When InScTe3 (No. 36) is calculated with HSE, the calculated VBM–CBM gap is 1.2 eV.
When Ga16Ir7Ti6 (No. 225) is calculated with r²SCAN, the density ρ is 10.24 g cm⁻³, the decomposition energy ΔE_d (compound minus competing phases) is 74 meV per atom, the cohesive energy (E_coh) is 4.81 eV atom⁻¹ and the D(E_F) is 0.41 per eV per atom.